According to r2SCAN+rVV10 with HSE06 band edges, F on Se's site in orthorhombic Sb2Se3 (space group Pnma) (on the 4c site with 3 Sb neighbours at a mean 2.87 Å, in the growth that favours it most, with chemical potentials relative to the elements of -3.35 eV for F and -0.48 eV for Se) (remark: not checked against measurements) has a formation energy at the VBM for charge state +1 of -0.17 eV, a formation energy at the VBM for charge state 0 of 0.96 eV, a formation energy at the VBM for charge state -1 of 1.94 eV and a midgap formation energy of 0.53 eV. According to r2SCAN with HSE06 band edges, Ru$_{i}$ in C-type La$_{2}$O$_{3}$ (under the most favourable growth conditions for the dopant, Δμ_Ru = 0 eV relative to the elemental phase) (remark: a lower state may be missing; an unsure finite-size correction; not checked against measurements) has a formation energy at the VBM for charge state +5 of -6.31 eV and a formation energy at the VBM for charge state +4 of -5.41 eV.